We ran r²SCAN+rVV10 on Ga5AlP6 (space group P3m1) and found that its theoretical band-gap energy is 1.69 eV.
When Ge2SbGaTe5 (space group P3m1) is calculated with DFT (LDA), the theoretical band-gap energy is 0.00 eV.
When rhombohedral Li2TaNbO6 (lithium tantalum niobium oxide) (space group R-3, no. 148) is calculated with HSE03, the theoretical band-gap energy is 4.03 eV.
When tetragonal ZrTiN2 (zirconium titanium nitride) (space group P4/mmm, no. 123) (-1.5% uniaxial strain along [001]) is calculated with DFT-r2SCAN, the theoretical band-gap energy is 0.00 eV.